Relaxed structures from a DFT study of interstitial Ni in InAlP2 (P-4m2)

They can include metastable forms and reference structures, such as a clean host or a free molecule. Learned potentials proposed many of the starting structures, and made any amorphous part.

A periodic cell (Al12In12NiP24, charge +1, net moment 1 μB), relaxed in HSE06 with forces of up to 0.15 eV/Å left:
49
Lattice="-4.0164 -8.0328 -5.6938 4.0164 -8.0328 5.6938 -8.0328 4.0164 5.6938" pbc="T T T"
Ni -3.49 -8.034 -3.218
Al -6.028 -6.009 -2.817
P -1.995 -12.073 -1.535
P -5.986 -8.035 -1.535
P -1.976 -8.034 -1.501
P -6.008 -4.01 -1.526
P -1.998 -3.998 -1.534
In -3.999 -12.052 0.015
In -7.998 -8.04 0.018
In -8.01 -4.012 0.025
In -4.001 -4.015 0.019
In -4.002 -8.031 0.071
P 0.018 -10.074 1.546
P 0.021 -5.99 1.548
P 0.009 -14.019 1.566
P -3.986 -10.057 1.564
P -7.984 -6.029 1.552
P -3.986 -6.008 1.569
P -7.986 -1.996 1.551
P -3.991 -2.009 1.554
P 0.008 -2.049 1.567
Al -5.996 -10.043 2.84
Al -9.966 -6.09 2.843
Al -9.967 -1.945 2.841
Al -1.984 -10.048 2.862
Al -5.987 -6.023 2.861
Al -1.982 -6.024 2.861
Al -5.987 -2.01 2.856
Al -2.011 -2.027 2.875
P -5.965 -12.053 4.124
P -5.967 -8.041 4.134
P -1.972 -8.036 4.142
P 1.987 -8.038 4.12
P -5.966 0.004 4.136
P -5.992 -4.016 4.151
P -1.98 -4.026 4.158
In -7.981 -8.012 5.632
In -7.984 -0.021 5.631
In -3.969 -8.026 5.695
In 0.013 -8.036 5.714
In -7.943 -4.015 5.745
In -3.984 -4.021 5.702
P -3.991 -6.026 7.244
P 0.026 -6.026 7.245
P -3.992 -2.015 7.246
Al -5.998 -6.035 8.527
Al -1.979 -6.03 8.529
Al -5.998 -2.005 8.53
In -4.001 -4.015 11.248

A periodic cell (Al12In12NiP24, charge +4, net moment 4 μB), relaxed in HSE06:
49
Lattice="-4.0164 -8.0328 -5.6938 4.0164 -8.0328 5.6938 -8.0328 4.0164 5.6938" pbc="T T T"
Ni -3.983 -8.017 -2.882
Al -6.092 -5.945 -2.872
P -2.019 -12.068 -1.576
P -5.958 -8.02 -1.616
P -2.021 -8.017 -1.611
P -5.988 -3.985 -1.567
P -2.001 -3.967 -1.565
In -7.994 -3.981 -0.061
In -4.002 -4 -0.018
In -4.001 -8.014 0.127
P -3.995 -10.063 1.532
P -0.001 -10.059 1.542
P -7.978 -5.994 1.514
P -3.999 -5.971 1.544
P 0.004 -5.971 1.54
P -7.986 -1.962 1.523
P -4.016 -1.993 1.501
P 0.021 -14.066 1.564
P 0.019 -1.972 1.563
Al -5.985 -10.039 2.815
Al -2.009 -10.027 2.831
Al -9.948 -6.072 2.825
Al -5.99 -6.016 2.83
Al -2.007 -6.011 2.829
Al -2.076 -2.059 2.818
Al -5.979 -1.991 2.816
Al -9.948 -1.922 2.83
P -5.97 -12.035 4.104
P -5.998 -8.035 4.105
P -1.969 -8.017 4.098
P 1.973 -8.017 4.09
P -6.056 -4.002 4.104
P -1.997 -4.02 4.128
P -5.95 0.03 4.093
In -3.975 -7.997 5.593
In -8.017 -7.943 5.576
In -4.024 -4.021 5.606
In -7.985 -0.058 5.572
In 0 -8.02 5.67
In -7.964 -4 5.739
In 0 -4.002 5.666
In -4.028 -0.005 5.703
P -3.994 -6.016 7.241
P 0.008 -6.01 7.184
P -3.984 -2.034 7.228
Al -6.012 -6.004 8.506
Al -1.957 -5.994 8.495
Al -6.008 -2.004 8.501
In -4.009 -4.002 11.197

A periodic cell (Al12In12NiP24, charge +3, net moment 3 μB), relaxed in HSE06:
49
Lattice="-4.0164 -8.0328 -5.6938 4.0164 -8.0328 5.6938 -8.0328 4.0164 5.6938" pbc="T T T"
Ni -3.983 -8.024 -2.866
Al -6.067 -5.951 -2.849
P -5.935 -8.036 -1.602
P -2.016 -8.038 -1.591
P -2.004 -12.087 -1.543
P -5.978 -4.002 -1.536
P -1.98 -3.984 -1.541
In -4.01 -12.051 -0.004
In -7.979 -3.999 0.007
In -3.984 -4.015 0.006
In -8.035 -8.046 0.076
In -3.977 -8.034 0.158
P -7.953 -6.009 1.535
P -7.96 -1.995 1.531
P -4 -2.006 1.527
P 0.052 -14.097 1.595
P -3.981 -10.082 1.562
P 0.019 -10.083 1.57
P -3.988 -5.987 1.571
P 0.022 -5.982 1.565
P 0.041 -1.971 1.593
Al -5.985 -10.046 2.847
Al -9.92 -6.098 2.844
Al -2.055 -2.084 2.846
Al -5.979 -2.013 2.846
Al -9.903 -1.94 2.845
Al -1.989 -10.039 2.868
Al -5.985 -6.038 2.874
Al -1.991 -6.029 2.865
P -5.934 -12.053 4.127
P -5.953 -8.056 4.147
P -1.968 -8.033 4.133
P 1.995 -8.034 4.112
P -6.022 -4.018 4.138
P -5.917 0.018 4.116
P -1.995 -4.035 4.157
In -7.984 -7.964 5.597
In -7.955 -0.064 5.595
In -3.951 -8.019 5.691
In 0.016 -8.036 5.686
In -4.004 -4.037 5.697
In -7.93 -4.018 5.766
P -3.971 -6.029 7.235
P 0.026 -6.027 7.209
P -3.96 -2.037 7.232
Al -5.962 -6.022 8.514
Al -1.962 -6.009 8.513
Al -5.969 -2.016 8.515
In -3.977 -4.018 11.21

A periodic cell (Al12In12NiP24, charge +2, net moment 2 μB), relaxed in DD-RSH-CAM with forces of up to 0.14 eV/Å left:
49
Lattice="-4.0164 -8.0328 -5.6938 4.0164 -8.0328 5.6938 -8.0328 4.0164 5.6938" pbc="T T T"
Ni -3.929 -8.032 -2.812
Al -6.057 -5.944 -2.844
P -6.012 -8.018 -1.552
P -1.985 -12.06 -1.541
P -1.933 -8.013 -1.516
P -5.99 -3.989 -1.529
P -1.986 -3.976 -1.541
In -3.994 -12.031 0.004
In -7.992 -3.987 0.02
In -3.986 -3.998 0.012
In -8.057 -8.03 0.073
In -4.01 -8.008 0.156
P -4.005 -1.992 1.545
P 0.032 -14.029 1.559
P -3.975 -10.056 1.58
P 0.026 -10.054 1.575
P -7.964 -6 1.559
P -3.98 -5.967 1.594
P 0.032 -5.977 1.577
P -7.971 -1.979 1.556
P 0.03 -2.012 1.551
Al -9.943 -6.081 2.846
Al -2.044 -2.059 2.849
Al -9.94 -1.92 2.842
Al -5.982 -10.029 2.859
Al -1.976 -10.025 2.874
Al -5.981 -6.012 2.882
Al -1.974 -6.009 2.873
Al -5.984 -1.997 2.864
P -5.955 -12.036 4.134
P -5.964 -8.03 4.145
P -1.966 -8.017 4.136
P 2 -8.022 4.113
P -5.959 0.029 4.129
P -5.99 -4 4.151
P -1.98 -4.013 4.159
In -7.984 -7.96 5.634
In -7.985 -0.047 5.626
In -3.958 -8.006 5.701
In 0.024 -8.018 5.698
In -3.981 -4.013 5.707
In -7.906 -3.998 5.785
P 0.019 -6.008 7.23
P -3.978 -6.011 7.257
P -3.968 -2.012 7.263
Al -5.978 -6.012 8.53
Al -1.97 -5.999 8.531
Al -5.979 -1.997 8.539
In -3.99 -3.994 11.254

A periodic cell (Al12In12NiP24, charge +4), relaxed in DD-RSH-CAM with forces of up to 0.16 eV/Å left:
49
Lattice="-4.0164 -8.0328 -5.6938 4.0164 -8.0328 5.6938 -8.0328 4.0164 5.6938" pbc="T T T"
Ni -3.936 -8.016 -2.918
Al -6.046 -5.94 -2.872
P -1.986 -12.048 -1.573
P -6.009 -8.018 -1.57
P -1.958 -7.985 -1.586
P -6.013 -3.982 -1.551
P -2 -3.944 -1.573
In -8.025 -4.003 -0.046
In -4.001 -4 -0.045
In -3.982 -8.018 0.063
P 0.013 -10.038 1.529
P -7.99 -6.018 1.513
P 0.011 -5.96 1.526
P -8.003 -1.983 1.519
P 0.017 -1.981 1.545
P 0.018 -14.038 1.552
P -3.985 -10.061 1.564
P -3.993 -5.981 1.577
P -4.006 -1.991 1.554
Al -6.009 -10.056 2.797
Al -1.974 -10.032 2.823
Al -9.967 -6.062 2.822
Al -6.009 -6.037 2.821
Al -1.973 -6.01 2.822
Al -2.024 -2.06 2.828
Al -6.014 -2.011 2.814
Al -9.971 -1.895 2.828
P -5.984 -12.052 4.09
P -5.996 -8.053 4.097
P -1.986 -8.024 4.107
P 1.994 -8 4.078
P -6.031 -4.021 4.1
P -1.997 -4.031 4.142
P -5.996 0.012 4.086
In -7.996 -7.956 5.612
In -3.989 -8.016 5.617
In 0.014 -8.018 5.63
In -4.022 -4.028 5.625
In 0.021 -4.004 5.639
In -8.01 -0.015 5.6
In -7.952 -3.985 5.73
In -4.055 -0.02 5.669
P -4.012 -6.024 7.224
P 0.01 -6.022 7.235
P -4.001 -2.029 7.223
Al -6.021 -5.988 8.504
Al -2.002 -6.021 8.483
Al -6.016 -1.978 8.502
In -4.009 -3.967 11.224

A periodic cell (Al12In12NiP24, charge +3, net moment 3 μB), relaxed in DD-RSH-CAM:
49
Lattice="-4.0164 -8.0328 -5.6938 4.0164 -8.0328 5.6938 -8.0328 4.0164 5.6938" pbc="T T T"
Al -6.043 -5.954 -2.853
Ni -3.974 -8.031 -2.847
P -1.981 -12.082 -1.556
P -1.985 -3.987 -1.553
P -6.015 -8.039 -1.542
P -1.929 -8.031 -1.542
P -5.987 -4 -1.538
In -3.984 -12.053 -0.016
In -7.991 -4.002 -0.013
In -3.985 -4.018 -0.009
In -3.974 -8.032 0.128
P 0.039 -14.036 1.543
P -7.97 -1.992 1.55
P -3.991 -2.007 1.55
P 0.042 -2.032 1.542
P -3.971 -10.079 1.579
P 0.027 -10.07 1.559
P -7.963 -6.011 1.552
P -3.973 -5.988 1.589
P 0.032 -5.995 1.558
Al -5.977 -10.044 2.843
Al -9.945 -6.095 2.848
Al -2.022 -2.088 2.84
Al -5.975 -2.012 2.849
Al -9.945 -1.935 2.845
Al -1.966 -10.042 2.856
Al -5.975 -6.028 2.863
Al -1.963 -6.032 2.855
P -5.954 -12.05 4.121
P -5.964 -8.043 4.13
P -1.964 -8.037 4.13
P 2.007 -8.037 4.103
P -5.997 -4.016 4.135
P -5.966 0.01 4.114
P -1.973 -4.042 4.155
In -7.985 -7.971 5.622
In -7.988 -0.062 5.619
In -3.959 -8.019 5.662
In 0.028 -8.037 5.673
In -3.985 -4.03 5.667
In -4.051 -0.012 5.736
In -7.912 -4.016 5.772
P 0.026 -6.031 7.234
P -3.978 -6.028 7.255
P -3.97 -2.034 7.257
Al -5.992 -6.025 8.525
Al -1.964 -6.015 8.523
Al -5.991 -2.016 8.529
In -3.988 -4.015 11.247

A periodic cell (Al12In12NiP24, charge +1, net moment 1 μB), relaxed in HSE06 with forces of up to 0.15 eV/Å left:
49
Lattice="-4.0164 -8.0328 -5.6938 4.0164 -8.0328 5.6938 -8.0328 4.0164 5.6938" pbc="T T T"
Al -6.013 -6.007 -2.859
Ni -3.975 -8.034 -2.823
P -1.979 -12.053 -1.554
P -1.983 -4.011 -1.563
P -6 -8.034 -1.54
P -1.955 -8.018 -1.534
P -5.982 -4.023 -1.549
In -3.981 -12.055 -0.004
In -8.024 -8.041 0.046
In -7.984 -4.013 -0.002
In -3.978 -4.016 -0.003
In -3.984 -8.035 0.092
P 0.043 -14.048 1.533
P -7.983 -6.013 1.548
P -7.976 -2.004 1.533
P -3.984 -2.009 1.537
P 0.028 -2.022 1.537
P -3.972 -10.067 1.558
P 0.033 -10.062 1.551
P -3.979 -6 1.562
P 0.033 -5.992 1.551
Al -5.983 -10.046 2.846
Al -9.982 -6.043 2.839
Al -9.963 -1.985 2.826
Al -5.981 -2.014 2.842
Al -2.003 -2.043 2.845
Al -1.969 -10.049 2.858
Al -5.984 -6.022 2.858
Al -1.973 -6.02 2.856
P -5.961 -12.057 4.129
P -5.966 -8.038 4.133
P -1.965 -8.034 4.131
P 2.021 -8.034 4.119
P -5.993 -4.014 4.146
P -5.959 0.002 4.128
P -1.974 -4.022 4.154
In -7.982 -8.003 5.642
In -7.989 -0.031 5.627
In -3.963 -8.029 5.688
In 0.032 -8.038 5.688
In -7.954 -4.011 5.743
In -3.981 -4.026 5.694
P -3.974 -6.03 7.237
P 0.036 -6.031 7.223
P -3.973 -2.025 7.247
Al -5.979 -6.028 8.523
Al -1.964 -6.025 8.523
Al -5.983 -2.004 8.532
In -3.978 -4.013 11.298

A periodic cell (Al12In12NiP24), relaxed in HSE06 with forces of up to 0.11 eV/Å left:
49
Lattice="-4.0164 -8.0328 -5.6938 4.0164 -8.0328 5.6938 -8.0328 4.0164 5.6938" pbc="T T T"
Al -6.033 -6.024 -2.851
Ni -4.008 -8.705 -2.35
P -6.04 -8.023 -1.565
P -1.986 -8.021 -1.564
P -2.004 -12.072 -1.542
P -6.025 -4.032 -1.533
P -2 -4.022 -1.544
In 0.002 -12.072 0.006
In -4.018 -12.036 -0.007
In -8.016 -8.055 0.034
In -0.01 -8.059 0.041
In -8.031 -4.024 0.016
In -4.008 -4.011 0
In -4.013 -8.033 0.112
P -0.004 -14.085 1.546
P -4.019 -2.011 1.548
P -0.006 -2.03 1.516
P -4.014 -10.069 1.592
P -0.002 -10.071 1.566
P -8.03 -6.033 1.557
P -4.021 -6.001 1.575
P -0.005 -6.034 1.573
P -8.026 -2.01 1.555
Al -10.037 -2.008 2.845
Al -6.025 -10.052 2.869
Al -2.003 -10.062 2.874
Al 2.012 -10.049 2.854
Al -10.033 -6.058 2.856
Al -6.037 -6.024 2.869
Al -2.015 -6.035 2.869
Al 2.011 -6.039 2.858
Al -6.019 -2.019 2.853
Al -2.021 -2.038 2.852
P -6.013 -12.06 4.149
P 1.994 -8.043 4.143
P -6.023 -8.037 4.153
P -2.008 -8.046 4.151
P -6.044 -4.019 4.164
P -2.018 -4.032 4.157
P -5.995 -0.009 4.15
In -4.013 -8.041 5.702
In -0.003 -8.031 5.708
In -4.022 -4.034 5.701
In -8.014 -0.048 5.683
P -0.006 -6.013 7.237
P -4.016 -6.036 7.251
P -4.011 -2.033 7.258
Al -2.003 -6.033 8.546
In -4.017 -4.037 11.366

A periodic cell (Al12In12NiP24, charge +1, net moment 1 μB), relaxed in DD-RSH-CAM with forces of up to 0.14 eV/Å left:
49
Lattice="-4.0164 -8.0328 -5.6938 4.0164 -8.0328 5.6938 -8.0328 4.0164 5.6938" pbc="T T T"
Al -6.016 -6.002 -2.858
Ni -3.944 -8.035 -2.846
P -1.981 -12.053 -1.559
P -5.984 -4.019 -1.554
P -1.979 -4.013 -1.567
P -6.017 -8.034 -1.539
P -1.935 -8.026 -1.528
In -3.979 -12.054 -0.005
In -7.986 -4.013 -0.003
In -3.975 -4.017 -0.005
In -8.031 -8.042 0.054
In -3.973 -8.037 0.093
P 0.028 -14.025 1.531
P -7.981 -2.007 1.541
P -3.987 -2.008 1.537
P 0.021 -2.044 1.529
P -3.978 -10.069 1.567
P 0.033 -10.061 1.559
P -7.985 -6.012 1.554
P -3.98 -6.001 1.567
P 0.035 -5.992 1.557
Al -5.99 -10.046 2.846
Al -9.984 -6.046 2.839
Al -9.968 -1.987 2.83
Al -5.979 -2.018 2.842
Al -2.004 -2.042 2.839
Al -1.973 -10.047 2.858
Al -5.984 -6.022 2.858
Al -1.973 -6.025 2.856
P -5.964 -12.055 4.123
P -5.964 -8.037 4.126
P -1.972 -8.036 4.131
P 2.021 -8.036 4.117
P -5.987 -4.016 4.142
P -1.968 -4.022 4.139
P -5.953 -0.001 4.114
In -7.98 -7.988 5.635
In -7.976 -0.042 5.62
In -3.967 -8.026 5.696
In 0.03 -8.032 5.687
In -3.97 -4.024 5.69
In -7.935 -4.011 5.753
P -3.98 -6.023 7.243
P 0.031 -6.027 7.233
P -3.98 -2.029 7.254
Al -5.983 -6.03 8.529
Al -1.97 -6.023 8.524
Al -5.988 -2.004 8.538
In -3.981 -4.012 11.303

A periodic cell (Al12In12NiP24, charge +2, atomic moments summing to 1.7 μB), relaxed in HSE06:
49
Lattice="-4.0164 -8.0328 -5.6938 4.0164 -8.0328 5.6938 -8.0328 4.0164 5.6938" pbc="T T T"
Ni -3.904 -8.05 -2.802
Al -6.051 -5.951 -2.839
P -5.964 -8.017 -1.578
P -1.995 -12.06 -1.536
P -1.961 -8.012 -1.524
P -5.991 -3.984 -1.532
P -1.984 -3.979 -1.532
In -4.004 -12.031 0.002
In -7.982 -3.986 0.02
In -3.991 -3.995 0.011
In -8.038 -8.022 0.076
In -4.028 -8.013 0.149
P -3.998 -1.986 1.538
P 0.033 -14.079 1.585
P -3.977 -10.058 1.575
P 0.031 -10.063 1.568
P -7.967 -5.989 1.562
P -3.986 -5.971 1.582
P 0.031 -5.969 1.566
P -7.975 -1.986 1.557
P 0.023 -1.976 1.565
Al -9.962 -6.068 2.847
Al -9.951 -1.933 2.844
Al -5.982 -10.026 2.861
Al -1.974 -10.018 2.87
Al -5.984 -6.008 2.89
Al -1.978 -6.012 2.869
Al -5.981 -1.998 2.86
Al -2.043 -2.048 2.856
P -5.94 -12.036 4.137
P -1.972 -8.015 4.148
P 2.005 -8.02 4.121
P -5.939 0.028 4.137
P -5.963 -8.032 4.161
P -6.006 -3.995 4.164
P -1.988 -4.016 4.16
In -7.992 -7.977 5.636
In -7.975 -0.026 5.628
In -3.958 -8.012 5.709
In 0.022 -8.013 5.694
In -3.99 -4.017 5.706
In -7.942 -3.998 5.771
P -3.972 -6.013 7.248
P 0.025 -6.005 7.225
P -3.962 -2.013 7.248
Al -5.971 -6.013 8.529
Al -1.965 -6.001 8.53
Al -5.978 -1.995 8.53
In -3.979 -3.989 11.249

A periodic cell (Al12In12NiP24, charge +1, atomic moments summing to 0.9 μB), relaxed in HSE06 with forces of up to 0.13 eV/Å left:
49
Lattice="-4.0164 -8.0328 -5.6938 4.0164 -8.0328 5.6938 -8.0328 4.0164 5.6938" pbc="T T T"
Ni -3.484 -8.033 -3.221
Al -6.029 -6.009 -2.817
P -1.996 -12.072 -1.537
P -5.985 -8.034 -1.535
P -1.977 -8.033 -1.501
P -6.009 -4.011 -1.527
P -1.998 -3.998 -1.532
In -4.001 -12.05 0.013
In -7.997 -8.042 0.017
In -8.01 -4.013 0.026
In -4.003 -4.015 0.018
In -4.002 -8.03 0.071
P 0.019 -10.076 1.545
P 0.021 -5.99 1.548
P 0.009 -14.021 1.568
P -3.986 -10.056 1.564
P -7.983 -6.03 1.551
P -3.987 -6.007 1.569
P -7.985 -1.997 1.551
P -3.992 -2.008 1.554
P 0.008 -2.046 1.57
Al -5.996 -10.043 2.84
Al -9.965 -6.089 2.842
Al -9.966 -1.945 2.842
Al -1.984 -10.049 2.862
Al -5.987 -6.024 2.862
Al -1.982 -6.024 2.861
Al -5.986 -2.009 2.856
Al -2.012 -2.026 2.875
P -5.963 -12.053 4.124
P -5.967 -8.042 4.135
P -1.973 -8.036 4.141
P 1.99 -8.038 4.12
P -5.967 0.005 4.136
P -5.994 -4.016 4.151
P -1.983 -4.025 4.157
In -7.984 -8.015 5.631
In -7.984 -0.019 5.633
In -3.968 -8.027 5.695
In 0.013 -8.035 5.712
In -7.945 -4.015 5.745
In -3.986 -4.022 5.703
P -3.991 -6.026 7.245
P 0.026 -6.024 7.244
P -3.99 -2.015 7.246
Al -5.998 -6.035 8.527
Al -1.978 -6.029 8.528
Al -5.997 -2.006 8.53
In -3.999 -4.016 11.248

A periodic cell (Al12In12NiP24), relaxed in HSE06:
49
Lattice="-4.0164 -8.0328 -5.6938 4.0164 -8.0328 5.6938 -8.0328 4.0164 5.6938" pbc="T T T"
Ni -3.36 -8.045 -3.34
Al -6.026 -6.015 -2.844
P -1.999 -12.051 -1.56
P -6.007 -8.034 -1.557
P -2.007 -4.015 -1.554
P -1.991 -8.027 -1.522
P -6.033 -4.014 -1.538
In -4.001 -12.046 -0.009
In -8.01 -8.034 -0.004
In -4 -8.025 0.016
In -8.044 -4.011 0.016
In -4.013 -4.014 -0.005
P -0.002 -10.064 1.53
P -4.004 -10.043 1.539
P -8.007 -6.029 1.543
P 0.002 -6.006 1.528
P -8.013 -1.994 1.546
P -4.007 -2.007 1.543
P -0.008 -14.045 1.561
P -4.005 -6.012 1.551
P -0.008 -2.036 1.558
Al -2.003 -10.052 2.844
Al -6.011 -10.043 2.825
Al -10.006 -6.03 2.837
Al -6.007 -6.027 2.841
Al -1.997 -6.019 2.841
Al -10.012 -2.001 2.842
Al -6.009 -2.006 2.838
Al -2.004 -2.019 2.847
P -5.998 -12.051 4.105
P -6 -8.042 4.129
P -1.992 -8.034 4.127
P 1.985 -8.036 4.103
P -6.005 -4.017 4.133
P -2 -4.021 4.148
P -5.996 0.006 4.126
In -8.01 -8.051 5.659
In -3.993 -8.033 5.682
In 0.007 -8.037 5.691
In -7.987 -4.021 5.701
In -4.004 -4.021 5.694
In -8.008 0.008 5.652
P -4.015 -6.03 7.235
P 0.01 -6.026 7.226
P -4.012 -2.009 7.236
Al -6.03 -6.042 8.521
Al -1.995 -6.027 8.514
Al -6.027 -1.996 8.52
In -4.021 -4.026 11.275

A periodic cell (Al12In12NiP24, charge +4), relaxed in HSE06 with forces of up to 0.15 eV/Å left:
49
Lattice="-4.0164 -8.0328 -5.6938 4.0164 -8.0328 5.6938 -8.0328 4.0164 5.6938" pbc="T T T"
Ni -3.573 -8.007 -3.183
Al -6.093 -5.981 -2.814
P -2.067 -12.055 -1.569
P -5.976 -8.018 -1.572
P -2.06 -8.02 -1.571
P -5.999 -3.989 -1.556
P -2.034 -3.99 -1.573
In -8.008 -8.032 -0.001
In -7.996 -3.995 -0.02
In -4.026 -4.001 0.001
In -4.034 -8.017 0.109
P -4.015 -10.054 1.538
P -0.026 -10.093 1.537
P -7.977 -6.008 1.496
P -4.011 -5.981 1.546
P -0.022 -5.935 1.547
P -7.964 -1.981 1.488
P -3.995 -1.991 1.513
P -0.028 -14.088 1.598
P -0.022 -1.948 1.604
Al -6.028 -10.029 2.805
Al -2.036 -10.034 2.848
Al -9.909 -6.073 2.799
Al -6.01 -6.019 2.834
Al -5.98 -1.975 2.822
Al -9.89 -1.934 2.792
Al -2.038 -6.012 2.851
Al -2.065 -2.018 2.888
P -5.939 -12.034 4.089
P -5.98 -8.038 4.103
P -1.984 -8.023 4.107
P 1.948 -8.024 4.091
P -6.047 -3.995 4.091
P -2.036 -4.02 4.14
P -5.955 0.036 4.092
In -7.981 -0.017 5.549
In -8 -7.983 5.556
In -3.977 -7.992 5.656
In -0.023 -8.017 5.69
In -4.026 -4.009 5.707
In -0.037 -4.002 5.703
In -7.908 -3.996 5.763
P -4.013 -6.016 7.213
P 0.002 -6.014 7.202
P -4.014 -1.996 7.213
Al -6.01 -6.022 8.475
Al -1.997 -6.001 8.488
Al -6.015 -1.989 8.48
In -3.994 -4.01 11.123

A periodic cell (Al12In12NiP24, charge +3, atomic moments summing to 2.2 μB), relaxed in HSE06:
49
Lattice="-4.0164 -8.0328 -5.6938 4.0164 -8.0328 5.6938 -8.0328 4.0164 5.6938" pbc="T T T"
Ni -3.982 -8.025 -2.864
Al -6.063 -5.948 -2.85
P -5.938 -8.035 -1.605
P -2.014 -8.039 -1.593
P -2.004 -12.088 -1.543
P -5.979 -4 -1.536
P -1.977 -3.982 -1.541
In -4.009 -12.051 -0.004
In -7.98 -3.999 0.006
In -3.983 -4.013 0.004
In -8.041 -8.046 0.078
In -3.978 -8.033 0.158
P -7.955 -6.007 1.536
P -7.961 -1.997 1.533
P -3.997 -2.004 1.526
P 0.053 -14.1 1.597
P -3.981 -10.081 1.561
P 0.018 -10.084 1.567
P -3.988 -5.986 1.569
P 0.022 -5.981 1.564
P 0.041 -1.969 1.594
Al -5.984 -10.046 2.848
Al -9.923 -6.102 2.844
Al -2.053 -2.087 2.846
Al -5.978 -2.013 2.845
Al -9.905 -1.938 2.845
Al -1.988 -10.038 2.867
Al -5.984 -6.039 2.872
Al -1.991 -6.031 2.865
P -5.936 -12.053 4.127
P -5.955 -8.056 4.147
P -1.969 -8.034 4.133
P 1.999 -8.033 4.112
P -6.022 -4.018 4.135
P -5.92 0.019 4.113
P -1.997 -4.038 4.157
In -7.986 -7.97 5.6
In -7.955 -0.06 5.6
In -3.953 -8.021 5.691
In 0.018 -8.034 5.683
In -4.004 -4.038 5.7
In -7.927 -4.017 5.77
P -3.972 -6.03 7.236
P 0.028 -6.028 7.209
P -3.959 -2.037 7.233
Al -5.964 -6.02 8.513
Al -1.961 -6.007 8.511
Al -5.97 -2.016 8.515
In -3.976 -4.017 11.215

A periodic cell (Al12In12NiP24, charge +2, atomic moments summing to 1.9 μB), relaxed in DD-RSH-CAM with forces of up to 0.15 eV/Å left:
49
Lattice="-4.0164 -8.0328 -5.6938 4.0164 -8.0328 5.6938 -8.0328 4.0164 5.6938" pbc="T T T"
Ni -3.9 -8.019 -2.799
Al -6.052 -5.945 -2.843
P -5.979 -8.026 -1.565
P -1.998 -12.061 -1.533
P -1.903 -8.008 -1.525
P -6.004 -3.988 -1.537
P -1.987 -3.968 -1.53
In -4.014 -12.051 0.011
In -8.042 -8.026 0.022
In -8.017 -4.003 0.008
In -4.009 -4.015 0.007
In -3.973 -8.029 0.136
P -7.954 -6.012 1.546
P -7.962 -1.993 1.548
P -3.994 -2.002 1.543
P 0.048 -1.969 1.55
P 0.055 -14.033 1.586
P -3.968 -10.066 1.577
P 0.034 -10.032 1.58
P -3.98 -5.987 1.591
P 0.034 -5.955 1.618
Al -5.982 -10.018 2.844
Al -2.032 -2.063 2.845
Al -1.968 -10.02 2.872
Al -9.915 -6.083 2.852
Al -5.982 -6.019 2.887
Al -1.983 -6.017 2.888
Al -5.977 -1.997 2.859
Al -9.905 -1.91 2.857
P -5.946 -12.039 4.098
P -1.989 -8.023 4.147
P 2.004 -8.017 4.118
P -6.013 -3.998 4.146
P -5.988 0.022 4.133
P -6.008 -8.036 4.155
P -1.994 -4.015 4.16
In -7.979 -11.971 5.533
In -8.025 -7.978 5.678
In -4.003 -8.024 5.694
In 0.009 -8.032 5.693
In -4.011 -4.017 5.696
In -8.008 -0.023 5.675
In -7.909 -3.945 5.812
P -3.98 -6.019 7.244
P 0.024 -6.028 7.234
P -3.964 -2.004 7.24
Al -5.969 -6.006 8.532
Al -1.975 -6.018 8.52
Al -5.957 -1.991 8.543

A periodic cell (Al12In12NiP24), relaxed in DD-RSH-CAM with forces of up to 0.14 eV/Å left:
49
Lattice="-4.0164 -8.0328 -5.6938 4.0164 -8.0328 5.6938 -8.0328 4.0164 5.6938" pbc="T T T"
Ni -3.325 -8.041 -3.355
Al -6.024 -6.017 -2.848
P -2.001 -12.05 -1.561
P -6.018 -8.037 -1.569
P -6.023 -4.012 -1.559
P -2.002 -4.013 -1.558
P -1.994 -8.028 -1.527
In -8.026 -8.032 -0.004
In -4.015 -8.03 0.003
In -8.033 -4.011 -0.002
In -4.012 -4.017 -0.007
P 0.007 -10.054 1.543
P -4.004 -10.043 1.541
P -8.002 -6.024 1.541
P -4.001 -6.018 1.548
P 0.01 -6.018 1.544
P -8.008 -2.003 1.546
P -4.007 -2.009 1.543
P -0.001 -14.035 1.574
P -0.004 -2.035 1.574
Al -6.009 -10.043 2.826
Al -1.999 -10.044 2.839
Al -9.996 -6.033 2.839
Al -6.002 -6.029 2.836
Al -1.995 -6.026 2.839
Al -10 -1.996 2.844
Al -6.007 -2.006 2.835
Al -2.007 -2.022 2.843
P -6.005 -12.051 4.103
P -6.01 -8.04 4.124
P -1.997 -8.035 4.126
P 1.996 -8.034 4.106
P -6.017 -4.018 4.121
P -2.006 -4.025 4.134
P -6.011 0.003 4.123
In -8.021 -8.039 5.676
In -4.009 -8.036 5.688
In 0.007 -8.035 5.689
In -8.008 -4.021 5.693
In -4.015 -4.019 5.686
In 0.004 -4.017 5.687
In -8.02 -0.001 5.678
P -4.01 -6.026 7.236
P 0.01 -6.027 7.232
P -4.008 -2.01 7.236
Al -6.016 -6.037 8.525
Al -1.995 -6.028 8.518
Al -6.014 -1.998 8.526
In -4.02 -4.02 11.311
